Simulation summary

| Crystal | System | Method | Remark | ETS − E(separated reactants) [eV] |
|---|---|---|---|---|
| amorphous HfO2 with 6.7 OH per nm², carrying the product of O-H* + MoCp2H2 → O-MoH(C5H5)2* + H2 | reaction MoH(C5H5)2* + H2 → MoH2(C5H5)2* + H* (with that H on an atom that held the fragment), 1.19 nm² cell | optB88-vdW//r2SCAN+rVV10 | not checked against measurements; one patch of a glass that a learned potential made; the saddle may be that of another motion | 1.02 |
| bare Ru(0001) surface | reaction [C4H11O3Si]* + HfCl4 → Cl* + [C4H11O3Si]HfCl3* at a full inhibitor layer of butyltrihydroxysilane (bound by Si(nBu)(OH)3 → SiC4H11O3* + ½ H2; 5.1 per nm²), less one molecule per cell,, 1.57 nm² periodic slab model | rev-vdW-DF2//r2SCAN+rVV10 | not checked against measurements; a higher saddle may lie on the way; the reference layer relaxed to a lower form; the top may be a constrained point on the way into the layer | 0.43 |